compound & symmetry & method & result \\
\hline
Ca$_2$Rh$_5$ZnP$_2$ & P4/mbm & DFT-r2SCAN & CIELAB lightness L* 78; CIELAB a* -1; b* value 7; chroma in the CIE L*a*b* colour space 7 \\
CaC2O4·H2O & P21/c & r2SCAN+rVV10 & electron DOS mass m$_{de}$ 6.1 m0; 300 K effective density of conduction-band states N$_C$ 3.8e+20 per cm³; E$_{CB2}$ − E$_{CB1}$ 0.00 eV; effective mass (holes) 5.9 m0; valence-band density-of-states effective mass 8.5 m0; hole effective density of states (Nv) at 300 K 6.2e+20 per cm³ \\
Sc$_4$In$_2$O$_9$ & P$\bar{3}$c1 & r2SCAN shifted to the HSE06 gap & RI (long-wavelength limit) 2.00; clamped-ion dielectric permittivity ε(∞) 4.00; real refractive index (589 nm) 2.04; birefringence in the long-wavelength limit 0.057; 589 nm birefringence 0.061; V-number 37 \\
TaVSn & I4mm & DFT-r2SCAN & ω$_p$ 3.63 eV; √⟨v_F²⟩ 4.89 ×10⁵ m/s; ρ·λ 19.0 ×10⁻¹⁶ Ω m²; lowest Drude plasma frequency 3.50 eV; largest principal value of ω$_p$ 3.87 eV; product of resistivity and electron mean free path along the most favourable axis 17.4 ×10⁻¹⁶ Ω m² \\
Sr2LaTaO6 & C2/m & DFT-r2SCAN & magnitude of C$_Q$(La) 55.0 MHz; highest nuclear quadrupole resonance frequency of lanthanum 11.8 MHz; electric field gradient V$_{zz}$ at Ta -4.44 ×10²¹ V/m²; Ta-site field-gradient asymmetry parameter 0.10; magnitude of C$_Q$(Ta) 340 MHz; highest nuclear quadrupole resonance frequency of tantalum 72.8 MHz \\
Mg$_2$HfNbN$_4$ & P2/m & DFT-r2SCAN & 400–700 nm absorption cross section per volume of a sphere in water in the small-particle limit 3.0 μm²/μm³; 700–1350 nm absorption cross section per volume of a sphere in water in the small-particle limit 20 μm²/μm³ \\
La$_2$TiS$_5$ & Pnma & r2SCAN shifted to the HSE06 gap & RI (long-wavelength limit) 2.98; clamped-ion dielectric permittivity ε(∞) 8.90; real refractive index (589 nm) 3.50; birefringence in the long-wavelength limit 0.208; 589 nm birefringence 0.289; photon energy at which the direct absorption coefficient reaches 1 μm⁻¹ 1.77 eV \\
MgPd$_3$Au$_2$ & P$\bar{6}$2m & DFT-r2SCAN & shear modulus G 43.7 GPa; Young's modulus E 119 GPa; Poisson's ratio (μ) 0.37; density 12.8 g/cm3; incompressibility K 147 GPa; universal anisotropy index A^U 0.29 \\